amorphous InGaZnO4 (cooled at 270 K/ps), Ga atom (bonded to 4 O; 3.24 Å from the defect) at an O vacancy (charge 0; the missing O was bonded to 2 In and 1 Zn; nearest metals Zn at 1.7 Å, In at 1.8 Å, In at 2.3 Å, Ga at 3.2 Å and Ga at 3.2 Å) by DFT (r2SCAN) (remark: not checked against measurements; a learned potential made the glass; with the core hole its sign may differ) -> initial-state ΔBE(Ga 1s) vs. the Ga mean in the defect-free film -0.02 eV, ΔEB(Ga 1s, initial state) with respect to the same site in the defect-free cell -0.01 eV